Calculated properties

[transition-state theory on RPBE with r2SCAN+rVV10's prefactor] individual Ti adatom at the Ag(111) B-step with triangular microfacets (remark: the same calculation in r2SCAN+rVV10 missed its lab check on barriers; the adatom is metastable, as it's lower once it enters or rearranges the surface): rate per path of descending the step by a hop (25 °C) = 720 s⁻¹, rate per path of descending the step by a hop (100 °C) = 57000 s⁻¹, rate per path of descending the step by a hop (250 °C) = 8.2e+06 s⁻¹, rate per path of descending the step by a hop (400 °C) = 1.3e+08 s⁻¹
[transition-state theory on RPBE with r2SCAN+rVV10's prefactor] isolated Mg adatom at the A step of stepped Al(111) (square microfacet) (remark: the same calculation in r2SCAN+rVV10 missed its lab check on barriers): rate per path of descending the step by a hop (25 °C) = 2.8e+09 s⁻¹, rate per path of descending the step by a hop (100 °C) = 1.1e+10 s⁻¹, rate per path of descending the step by a hop (250 °C) = 5.1e+10 s⁻¹